ωB97X-D3(BJ) run on reactant complex of the gas-phase protolysis Al(CH3CH(CH3)O)(CH3)2 + CH3C(O)OH → Al(CH3CH(CH3)O)(CH3C(O)O)(CH3) + CH4, calculated as a singlet finished: Al–C distance (bond broken in the reaction) = 2.00 angstrom, Mayer bond order (MBO) of the Al–C bond cleaved during the reaction = 0.95, H–O distance (bond broken in the reaction) = 0.99 angstrom, Mayer bond order (MBO) of the H–O bond cleaved during the reaction = 0.88, Al–O distance (bond formed in the reaction) = 1.97 angstrom, Mayer bond order of the Al–O bond formed in the reaction = 0.48